DFT results

## Aurivillius-phase SrBi2Ta2O9 (space group Cmc21), bismuth-site silicon (Si_Bi)
DD-RSH-CAM results
Si–O nearest-neighbour bond length for charge +1: 1.61 Å
distance of the Si atom from the lattice site, charge +1: 1.89 Å